Calculated properties

When dilute-limit Nb incorporation in hexagonal Mn$_{3}$Sn is calculated with r2SCAN meta-GGA (remark: it replaces Mn; with a chemical potential of 0.0 eV for the replaced atom), the ΔH$_{sol}$ (elemental solute reference) is -0.10 eV.